The initial uptake of bis(ethylcyclopentadienyl)ruthenium after the inhibitor acetylacetone (enol) (100 Pa; a layer with a one-molecule gap in each cell wherever it stays) on pristine Mo(110) against a methylated amorphous SiO<sub>2</sub> model of SiOCH bearing 2.8 Si-CH<sub>3</sub> and 1.4 OH groups per nm² (partial pressure of the precursor: 10 Pa) was studied in transition-state theory on optB88-vdW//r2SCAN+rVV10 (no better than guessing on published processes) (remark: r2SCAN+rVV10 missed its lab check on sticking probabilities; first steps on ideal surfaces, not a film's selectivity; one patch of a glass that a learned potential made; the limits are for a further step that takes 1 s or no time; the slab may have a lower form; this approach missed its lab check on selectivity; uptake on Mo(110) may be too high; uptake on SiOCH may be too high), where its lower bound on log10 of the ratio of uptake rates, Mo(110) to SiOCH, at 150 °C equals 2.5 and its upper limit of log10(R_Mo(110)/R_SiOCH) for uptake at 150 °C equals 6.2.